DFT results

DFT-PBEsol gives Sc3GaAl2N6 (Amm2) (+1.2% biaxial strain in the (100) plane) an atomic volume of 11.9 A^3/atom.
DFT-PBEsol gives Al3PAsSb (P3m1) an atomic volume of 24.1 A^3/atom.